First-principles data

formula & space group & functional & result \\
\hline
Ga3GdPd2 & P6/mmm & HSE06 & B_0 118 GPa \\
BaRh2Zn2 & I4/mmm & HSE06 & calculated VBM–CBM gap 0.0 eV \\